Computed values

1. rhombohedral ordered Ca3Mo0.5W0.5O6 (space group R-3): PBEsol (remark: doubtful) m_h* (harmonic average over directions) 3.303 m_e
2. ScAsO3 (space group R3m): r2SCAN m_h* (harmonic average over directions) 1.858 m_e
3. cubic Ba2AuP (space group Fm-3m): r2SCAN m_h* (harmonic average over directions) 0.266 m_e
4. orthorhombic SrThBr6 (space group Pmma): rVV10 m_h* (harmonic average over directions) 1.281 m_e
5. rhombohedral ordered Hf0.25Zr0.75Se2 (space group R-3m), 2D form, 2-layer-thick film: GAM m_h* (harmonic average over directions) 0.189 m_e
6. tetragonal ordered RbLiSe0.25S0.25Te0.5 (space group I4mm): r2SCAN (remark: doubtful) m_h* (harmonic average over directions) 0.931 m_e
7. monoclinic BaSrSn3O8 (space group Cm): PBEsol m_h* (harmonic average over directions) 2.559 m_e, median energy of optical excitations 8.490 eV, excess enthalpy over a mechanical mixture of C2/m Ba2Sn3O8 and C2/m Sr2Sn3O8 6.233 meV/atom
8. monoclinic Ti2PtS4Se2 (space group Cm): LDA (remark: doubtful: the gap is so narrow that the bands may be inverted) m_h* (harmonic average over directions) 0.445 m_e
9. GaAl4P2As3 (space group R3m): r2SCAN m_h* (harmonic average over directions) 0.268 m_e
10. tetragonal In2PbF4 (space group I4/mmm): LDA (VWN) m_h* (harmonic average over directions) 1.858 m_e
11. CaH4O2BrCl (space group Cm): MN15-L (remark: doubtful) m_h* (harmonic average over directions) 1.882 m_e
12. trigonal Li2PtBr6 (space group P-31m): r2SCAN+D3(BJ) m_h* (harmonic average over directions) 1.656 m_e
13. triclinic Ge2ZnO2Cl2 (space group P-1): rev-vdW-DF2 (remark: doubtful) m_h* (harmonic average over directions) 1.464 m_e
14. tetragonal SbVO4 (space group I4_1/a): r2SCAN+rVV10 m_h* (harmonic average over directions) 0.837 m_e
15. monoclinic Ta2S5 (space group C2/c): r2SCAN m_h* (harmonic average over directions) 0.456 m_e
16. monoclinic ordered In0.3Ga0.5Al0.2P0.6As0.4 (space group C2): PBEsol (remark: doubtful: it relaxed to a cell whose proportions differ from the given one's by over 8%) m_h* (harmonic average over directions) 0.165 m_e, excess enthalpy over a mechanical mixture of I-4m2 In4AlP3As2 and I-4m2 Ga4AlP3As2 13.32 meV/atom
17. rhombohedral Cs3K3TeS2Se3 (space group R3): HSE06 m_h* (harmonic average over directions) 3.041 m_e, excess enthalpy over a mechanical mixture of P3m1 CsKTeSe and P3m1 CsKSSe 5.177 meV/atom
18. monoclinic SnPtS2Se2 (space group Cm): r2SCAN+D3(BJ) m_h* (harmonic average over directions) 0.470 m_e
19. monoclinic In2Se3S2 (space group Cm): LDA (remark: doubtful) m_h* (harmonic average over directions) 0.381 m_e
20. monoclinic SnSe (tin(II) selenide) (space group P2_1/m), 2D form, 1L nanosheet: rVV10 (remark: doubtful: the cells may differ in a second way, such as a distortion that only some of them made, so their differences needn't come from the stated change) m_h* (harmonic average over directions) 0.100 m_e
21. orthorhombic CuInS2 (copper indium sulfide) (space group Pna2_1): LDA (remark: doubtful: the gap is so narrow that the bands may be inverted) m_h* (harmonic average over directions) 0.190 m_e [experiment: CuInS2 (roquesite, I-42d): hole mass 1.3 m_e (Hall effect)]
22. BaSr3Cu2As2O2 (space group Pm): PBEsol m_h* (harmonic average over directions) 0.276 m_e, arithmetic mean of the Voigt and Reuss shear moduli 35.45 GPa, E_VRH 88.74 GPa, maximum zone-centre vibrational frequency of the computational cell 450.5 1/cm, excess enthalpy over a mechanical mixture of P21/m Ba2CuAsO and P21/m Sr2CuAsO 15.14 meV/atom, isotropic Poisson ratio (VRH) 0.252
23. monoclinic Y4N2S2Se (space group C2/m): r2SCAN m_h* (harmonic average over directions) 0.629 m_e
24. orthorhombic ordered Cs0.5Rb0.5CO (space group Cmcm): r2SCAN (remark: doubtful) m_h* (harmonic average over directions) 3.562 m_e
25. monoclinic ordered PtS1.5Se0.5 (space group C2/m), 2D form, 2-layer-thick film: r2SCAN+D3(BJ) m_h* (harmonic average over directions) 0.875 m_e
26. tetragonal Cs5AgBr4 (space group I4/mmm): r2SCAN m_h* (harmonic average over directions) 0.716 m_e
27. monoclinic Al2Se5 (space group Cc): r2SCAN+D3(BJ) m_h* (harmonic average over directions) 0.993 m_e
28. monoclinic Mg2Zn4Se5Te (space group Cm): PBEsol m_h* (harmonic average over directions) 0.316 m_e
29. tetragonal GaAl2AsSb2 (space group I-4m2): PBEsol m_h* (harmonic average over directions) 0.114 m_e, arithmetic mean of the Voigt and Reuss shear moduli 32.64 GPa, E_VRH 82.53 GPa, C11 109.0 GPa, C12 24.27 GPa
30. monoclinic ordered MgTe0.5S0.5 (space group Cm): TASK (remark: doubtful) m_h* (harmonic average over directions) 0.724 m_e
31. monoclinic ordered CdSiP1.5As0.5 (space group C2): PBEsol m_h* (harmonic average over directions) 0.223 m_e, arithmetic mean of the Voigt and Reuss shear moduli 38.09 GPa, E_VRH 98.37 GPa, isotropic Poisson ratio (VRH) 0.291, longitudinal sound velocity v_l (polycrystalline) 5.479 km s⁻¹, polycrystalline shear wave velocity 2.973 km s⁻¹
32. rhombohedral ordered Cd0.8Zn0.2Se0.4Te0.6 (space group R3m): PBEsol (remark: doubtful: the gap is so narrow that the bands may be inverted) m_h* (harmonic average over directions) 0.129 m_e